Simulation summary

We ran PET-OMAD-S (machine-learned potential) on SrBaPb$_2$S$_6$ (space group I$\bar{4}$2m) and found that its volume is 27.9 Å³/atom.